Computed values

InLaSe2TeZn (space group Pm) by hybrid DFT (HSE06) => aggregate shear-wave velocity V_S 1.542 km/s, elastic-constant Debye temperature T_D 158.9 K
CoRhRu6Sc8 (space group Cmmm) by PET-OMat-S (machine-learned potential) => aggregate shear-wave velocity V_S 2.608 km/s, elastic-constant Debye temperature T_D 342.8 K
AgCd2MgY4 (space group I4mm) by PET-MAD-S 1.6 (machine-learned potential) => aggregate shear-wave velocity V_S 2.202 km/s, elastic-constant Debye temperature T_D 247.4 K
CdHgSTe3Zn2 (space group Amm2) by MACE-MPA-0 (machine-learned potential) => aggregate shear-wave velocity V_S 1.696 km/s, elastic-constant Debye temperature T_D 181.1 K
Hg2SSe (space group Cm) by Stillinger-Weber (force field) => aggregate shear-wave velocity V_S 1.631 km/s, elastic-constant Debye temperature T_D 182.7 K
La2MgSn2Zn (space group Immm) by DFT (PBEsol) (remark: doubtful: it relaxed to a cell whose proportions differ from the given one's by over 8%) => aggregate shear-wave velocity V_S 2.344 km/s, elastic-constant Debye temperature T_D 259.8 K
BrCa2Cl4Cs4I3 (space group Amm2) by PET-OMAD-S (machine-learned potential) => aggregate shear-wave velocity V_S 1.360 km/s, elastic-constant Debye temperature T_D 133.9 K
Ba2CaS4Sr (space group P2/m) by DFT (PBEsol) => aggregate shear-wave velocity V_S 2.763 km/s, elastic-constant Debye temperature T_D 300.9 K